DFT results

P-type transport in Cd3O2Cl2 in No. 14 was studied in HSE06 + SOC, where its highest power factor over relaxation time (300 K) equals 13 ×10¹⁰ W/(m K² s), its highest power factor over relaxation time (600 K) equals 29 ×10¹⁰ W/(m K² s) and its highest power factor over relaxation time (900 K) equals 40 ×10¹⁰ W/(m K² s).